Task: estimate the r²SCAN+rVV10 result for the band of the Si-O stretch of OH bonded to Si (mixed with the motion of the slab's own bonds; 4 modes per cell) at the reacting site before the step O-H* + SiMe3(NC4H8) → O-SiMe2(NC4H8)* + CH4 on OH-terminated amorphous SiO₂ (4.1 OH nm⁻²) (1.5 nm² supercell) (remark: such values missed their lab check in r2SCAN+rVV10; one small patch, and a learned potential made the glass).
Answer: position of the band's lowest-lying mode in the harmonic approximation 947 cm⁻¹, harmonic vibrational frequency of the band's highest mode 987 cm⁻¹, harmonic wavenumber ν̃ probed by a surface-normal electric field 978 cm⁻¹ and IR frequency in the harmonic approximation, with the E-field along the surface 970 cm⁻¹

Task: estimate the r²SCAN+rVV10 result for the band of the bend of CH bonded to two C and Ru (mixed with the C-C stretch of CH bonded to two C and Ru; the highest in wavenumber of 6 such; 2 modes per cell) at the reacting site after the step Si-H* + RuCp2 → Si-Ru(C5H5)* + CpH on hydrogen-terminated silicon (100)-(2×1) with one hydrogen atom at each end of every dimer (1.2 nm² supercell) (remark: the product may have lower forms).
Answer: position of the band's lowest-lying mode in the harmonic approximation 1429 cm⁻¹ and harmonic vibrational frequency of the band's highest mode 1436 cm⁻¹